First-principles data

We ran MACE-MPA-0 (machine-learned potential) on the (100) surface of MnFeGe4 in I422 (8.9 Å film) and found that its surface energy per unit area is 1.12 J m⁻².